r2SCAN predicts that ZrCuAl (P-62m) has a bulk modulus of 132 GPa.
r²SCAN+rVV10 gives C17H16Cl2FePdS2 (P-1) a field gradient Vzz (Fe) of 11.6 ×10²¹ V/m² and a field gradient's asymmetry (Fe) of 0.16.
r2SCAN predicts that Sc4RhPd2 (Cmmm) has a plasma frequency of 4.00 eV, a rms Fermi velocity of 4.44 ×10⁵ m/s, a resistivity times mean free path of 14.5 ×10⁻¹⁶ Ω m², a lowest plasma frequency of 2.86 eV, a highest plasma frequency of 4.76 eV and a resistivity times mean free path along best axis of 11.2 ×10⁻¹⁶ Ω m².
r²SCAN+rVV10 predicts that C10H7BF2N2O2 (P-1) has an electrons per atom (filled shells, O 2p) of 4.3, a band centre from the valence band top (filled shells, O 2p) of -5.27 eV, an electrons per atom (filled shells, N 2p) of 3.5, a band centre from the valence band top (filled shells, N 2p) of -4.75 eV, an electrons per atom (filled shells, F 2p) of 5.5 and a band centre from the valence band top (filled shells, F 2p) of -4.90 eV.
r2SCAN gives Sr3BiAlO6 (P21/c) an electrons per atom (filled shells, O 2p) of 5.2 and a band centre from the valence band top (filled shells, O 2p) of -2.79 eV.
r2SCAN gives Sc8CN3S4 (R-3m) a mean Bader basin volume (Sc) of 9.7 Å³, a mean Bader basin volume (C) of 17.4 Å³, a mean Bader basin volume (N) of 15.7 Å³ and a mean Bader basin volume (S) of 22.6 Å³.
r2SCAN gives HfPd5In4 (P4/mmm) a colour CIELAB (L*) of 78, a colour CIELAB (a*) of 3, a colour CIELAB (b*) of 16 and a colour CIELAB (C*) of 17.
r²SCAN+rVV10 gives RbAgPtBr6 (P312) an electron density of states mass of 7.7 m_e, an effective density of conduction states at 300 K of 5.4e+20 per cm³, a distance to the next conduction band of 0.07 eV, a hole mass of 8.9 m_e, a hole density of states mass of 8.8 m_e and an effective density of valence states at 300 K of 6.6e+20 per cm³.
r2SCAN gives C15H14N4O (P21) a r2SCAN gap without the coupling of 2.66 eV.
r²SCAN+rVV10 predicts that Rb3Ce2BiTe6 (C2/m) has a volume of 39.3 Å³/atom.
r2SCAN gives YRhPtSi2 (P4/nmm) a colour CIELAB (L*) of 74, a colour CIELAB (a*) of 4, a colour CIELAB (b*) of 2 and a colour CIELAB (C*) of 5.
r2SCAN predicts that LaZr2F11 (Ibam) has an elastic constant (C11) of 187 GPa, an elastic constant (C12) of 67.0 GPa, an elastic constant (C13) of 50.3 GPa, an elastic constant (C22) of 154 GPa, an elastic constant (C23) of 66.7 GPa and an elastic constant (C33) of 93.5 GPa.